DFT results

r²SCAN gives the (100) surface of Zr2AgAl2 (space group P4/mbm) (16.6 Å film) a surface energy σ of 1.88 J/m². PET-OMat-S (machine-learned potential) gives TiTaNb2C3 (space group R3m, #160) a V/N of 12.3 Å³ per atom.